Simulation summary

PBEsol run on orthorhombic Sc2CaO3F (Cmcm), (001) facet finished: work function φ = 3.3 eV
rev-vdW-DF2 run on Cu2Te3 (C2/m), (113) surface finished: work function φ = 5.0 eV
r2SCAN run on monoclinic Zn2Be4Na3K3P6 (C2/m), (001) facet finished: work function φ = 1.3 eV
r2SCAN run on orthorhombic Cu-Zn-Al compound Cu4ZnAl (Pmmn), (001) facet finished: work function φ = 4.5 eV